Simulation summary

Within LAK ΔSCF on r²SCAN geometries, a Ti atom (bonded to 3 N at 1.98 to 2.11 Å, 2 O at 2.15 to 2.17 Å and 1 Cl at 2.35 Å; bonded to the added Cl; in the electrode's outer plane that the polarization points towards) at Cl on O's site (1.5 Å into the orthorhombic Hf0.5Zr0.5O2 from the electrode's outer plane that the polarization points towards) in a stack of TiN(111)/o-Hf<sub>0.5</sub>Zr<sub>0.5</sub>O<sub>2</sub>/TiN(111) heterostructure with extra O at an areal density of 5.6 nm⁻² (remark: atoms' shifts narrowly missed their lab check; one small model of the interface; the oxide has a head-to-head domain wall) is found to have a Ti 2p3/2 BE (vs. E<sub>F</sub>, calibrated to one measured line) of 454.34 eV and a Ti 2p XPS chemical shift from the mean line of the electrode interior in the defect-free stack of -0.68 eV.